| compound | space group | theory | result |
|---|---|---|---|
| Eu3PaO6 | R-3 | r²SCAN | dNN(Pa–O) 2.19 Å; dNN(Eu–O) 2.37 Å |
| W2IrB2 | Immm | r²SCAN | smallest boron–boron separation d_min 1.78 Å; dNN(Ir–B) 2.19 Å; dNN(W–B) 2.34 Å |
| CsMn(SCN)3 | P21/c | r²SCAN | dNN(C–N) 1.17 Å; dNN(C–S) 1.62 Å; dNN(Mn–N) 2.07 Å; dNN(Cs–N) 3.21 Å |
| NiCo₂La | R3m | r²SCAN | smallest cobalt–cobalt separation d_min 2.36 Å; dNN(Co–Ni) 2.38 Å; dNN(La–Co) 2.77 Å |
| Ta₄AlS₈ | F4̄3m | r²SCAN | dNN(Al–S) 2.29 Å; dNN(Ta–S) 2.40 Å |
| Pd3Ag | Cmmm | r²SCAN | smallest silver–silver separation d_min 2.77 Å; smallest palladium–palladium separation d_min 2.77 Å |
| Sn₂Co₆B | Fm3̄m | r²SCAN | dNN(Co–B) 1.96 Å; dNN(Co–Sn) 2.66 Å |
| Ni₉SrP₅ | P6₃/mmc | r²SCAN | dNN(Ni–P) 2.13 Å; dNN(Sr–P) 3.30 Å |
| Ti4GeSi7 | I212121 | r²SCAN | smallest silicon–silicon separation d_min 2.51 Å; dNN(Ti–Si) 2.54 Å; dNN(Ti–Ge) 2.56 Å |
| TiAu₃Te₄ | P4̄3m | r²SCAN+rVV10 | dNN(Au–Te) 2.69 Å; dNN(Ti–Te) 2.75 Å |
| Dy3Ru4Si12 | Cmce | r²SCAN | dNN(Ru–Si) 2.31 Å; dNN(Dy–Si) 2.96 Å |
| Zr3VIn2C2 | P3m1 | r²SCAN | dNN(V–C) 2.13 Å; dNN(Zr–C) 2.28 Å; dNN(V–In) 2.97 Å; dNN(Zr–In) 3.17 Å |